{"formula": "product complex (PC) for the ligand exchange WH₃(O)Cl(g) + SiH₄(g) → WH₄(O)(g) + SiH₃Cl(g)", "case": "singlet spin state", "xc": "ωB97X-V", "W–Si distance for the extra bond between the two reactants [Å]": 2.78, "Mayer bond order of the additional W–Si bond between the two reactants": 0.41, "W–H distance for the extra bond between the two reactants [Å]": 1.83, "Mayer bond order of the additional W–H bond between the two reactants": 0.40, "sum of Hirshfeld charges on the atoms of the first reactant [e]": -0.16}